Simulation summary

| formula | symmetry | system | functional | remark | ratio to the clean film's ballistic conductance (along the same crystal direction) |
|---|---|---|---|---|---|
| TiSi₂ (titanium disilicide) | Fddd, orthorhombic | freestanding (111) thin film (t = 1.24 nm), with a the shortest axis and c the longest, 20 atomic layers, both faces Si-terminated and cut 0.28 Å above the next Si layer, with 4.4 H atoms/nm² adsorbed in an ordered layer on the top face, 300 K, current along [1-10] | r²SCAN | not checked against measurements; for the clean film: partly reconstructed from the ideal cut | 0.689 |
| Co (cobalt) | P6₃/mmc, hexagonal | freestanding (0001) thin film (t = 1.19 nm), 6 atomic layers, with 9.6 N atoms/nm² adsorbed in an ordered layer on the top face, 300 K, current along [1-100] | GGA-PBEsol | not checked against measurements; for the clean film: a lower magnetic state may have been missed | 0.855 |
| CuAl₂ (copper dialuminide) | I4/mcm, tetragonal | freestanding (110) thin film (t = 0.57 nm), 5 atomic layers, both faces Al-terminated and cut 1.35 Å above the next Al layer, with 4.9 N atoms/nm² adsorbed in an ordered layer on the top face, 300 K, current along [1-1-1] | r²SCAN | not checked against measurements | 0.824 |
| TaP (tantalum phosphide) | I4₁md, tetragonal | freestanding (001) thin film (t = 1.14 nm), 8 atomic layers, unlike faces with the top one Ta-terminated, with 9 Cl atoms/nm² adsorbed in an ordered layer on the top face, 300 K, current along the less conductive in-plane <100> axis | RPBE on rescaled r²SCAN geometries | not checked against measurements; for the clean film: functionals differ widely on its moments | 0.574 |
| NbAs (niobium arsenide) | I4₁md, tetragonal | freestanding (100) thin film (t = 0.69 nm), 4 atomic layers, with 2.4 Cl atoms/nm² adsorbed in an ordered layer on the top face, 300 K, current along [001] | PBEsol on rescaled r²SCAN geometries | not checked against measurements; a slightly lower magnetic state may exist; for the clean film: a slightly lower magnetic state may exist | 0.684 |